clean (0001) facet of Ru, TiBr4 adsorbed on a full inhibitor layer of (dimethylamino)trimethylsilane (bound by SiMe3(NMe2) → SiC5H14N* + ½ H2; 1.9 per nm²), supercell area of 1.57 nm² by optB88-vdW//r²SCAN+rVV10 (remark: not checked against measurements; it binds more strongly between the inhibitors; the adsorbed precursor is ionized, so this holds only at about one per cell) → molecular adsorption energy (negative if bound) -0.88 eV
clean (111) facet of Cu, HfCl4 adsorbed on a full inhibitor layer of 1,3-diisopropylimidazol-2-ylidene (bound by IiPr → IiPr*; 1.3 per nm²), supercell area of 1.48 nm² by rev-vdW-DF2//r²SCAN+rVV10 (remark: not checked against measurements; it binds more strongly between the inhibitors) → molecular adsorption energy (negative if bound) -0.46 eV
OH-terminated amorphous HfO$_2$ (6.7 OH nm⁻²), H2O adsorbed on a full inhibitor layer of butyltrihydroxysilane (bound by Si(nBu)(OH)3 + OH* → SiC4H11O3* + H2O; 4.2 per nm²), supercell area of 1.19 nm² by ωB97M-V//r²SCAN+rVV10 (remark: r2SCAN+rVV10 missed its lab check on layers' densities and losses; one patch of a glass that a learned potential made; the reference surface relaxed to a lower form) → molecular adsorption energy (negative if bound) -0.85 eV
clean (110) facet of W, H2O adsorbed on a full inhibitor layer of trimethoxy(phenyl)silane (bound by SiPh(OMe)3 → SiC9H13O3* + ½ H2; 1.3 per nm²), supercell area of 1.48 nm² by RPBE//r²SCAN+rVV10 (remark: r2SCAN+rVV10 missed its lab check on layers' densities and losses; includes a rearrangement of the surface; some of the layer's molecules broke further as it was packed) → molecular adsorption energy (negative if bound) -0.26 eV
hydroxylated hexagonal La$_2$O$_3$(0001) (10.0 OH/nm²), tricarbonyl(trimethylenemethane)ruthenium adsorbed on a full inhibitor layer of aniline (bound by aniline + OH* → C6H6N* + H2O; 3.3 per nm²), supercell area of 1.20 nm² by HSE06-D3(BJ)//r²SCAN+rVV10 (remark: not checked against measurements; includes a rearrangement of the surface; the slab has a lower form; the surface has many forms, and lower ones may exist) → molecular adsorption energy (negative if bound) -0.74 eV
native oxide of tungsten, modeled as amorphous WO$_3$ with 4.1 OH per nm², MoO2Cl2 adsorbed on a full inhibitor layer of 3-hexyne (bound by hexyne + H* → C6H11*; 2.7 per nm²), less one molecule per cell,, supercell area of 1.46 nm² by r²SCAN+rVV10 (remark: not checked against measurements; one patch of a glass that a learned potential made) → molecular adsorption energy (negative if bound) -0.64 eV
α-cristobalite SiO2(101) with 4.9 single silanols per nm², tetrakis(ethylmethylamido)hafnium adsorbed, 1.63 nm² cell by HSE06-D3(BJ)//r²SCAN+rVV10 (remark: not checked against measurements) → molecular adsorption energy (negative if bound) -1.25 eV
θ-TaN(0001) surface with NH at full coverage in place of the next N layer, aniline adsorbed, supercell area of 0.89 nm² by r²SCAN+rVV10 (remark: not checked against measurements; a structure isn't fully relaxed) → molecular adsorption energy (negative if bound) -0.62 eV
Co(0001), with a full layer of H in fcc hollows, tricarbonyl(trimethylenemethane)ruthenium adsorbed, 0.84 nm² cell by optB88-vdW//r²SCAN+rVV10 (remark: not checked against measurements) → molecular adsorption energy (negative if bound) -0.58 eV
TiN(111) capped by 1 ML O in the next-layer N positions, with one in three O bearing H, H2 adsorbed on a full inhibitor layer of trimethoxy(propyl)silane (bound by Si(nPr)(OMe)3 + H* → SiC5H13O2* + CH4O; 1.8 per nm²), supercell area of 1.62 nm² by rev-vdW-DF2//r²SCAN+rVV10 (remark: r2SCAN+rVV10 missed its lab check on layers' densities and losses) → molecular adsorption energy (negative if bound) -0.10 eV
wurtzite ZnO(0001) surface hydroxylated with 5.6 OH/nm² at bridging sites, MoCl5 adsorbed on a full inhibitor layer of aniline (bound by aniline + OH* → C6H6N* + H2O; 4.9 per nm²), less one molecule per cell,, supercell area of 1.44 nm² by r²SCAN+rVV10 (remark: not checked against measurements; the adsorbed precursor is ionized, so this holds only at about one per cell; the polar slab has an unscreened field) → molecular adsorption energy (negative if bound) -0.97 eV
bare Rh(111), MoCl5 adsorbed on a full inhibitor layer of (dimethylamino)trimethylsilane (bound by SiMe3(NMe2) → SiC5H14N* + ½ H2; 2.0 per nm²), less one molecule per cell,, 0.99 nm² cell by optB88-vdW//r²SCAN+rVV10 (remark: not checked against measurements; its electronic state is in doubt; r2SCAN+rVV10's magnetism here may be an artefact) → molecular adsorption energy (negative if bound) -3.78 eV